Computed values

As2SSe2 (R-3m), (0001) biaxial strain, ε_∥ = +3%, ε_⊥ = 0 by r2SCAN+D3(BJ) => strain-induced change in total energy 18.24 meV atom⁻¹, avg. in-plane stress (+ = tension) 4.139 GPa
Al3P2Sb (P3m1), -1.6% uniaxial strain parallel to [11-20] by mBEEF => strain-induced change in total energy 2.291 meV atom⁻¹, stress along the uniaxial loading direction (positive for tension) -1.965 GPa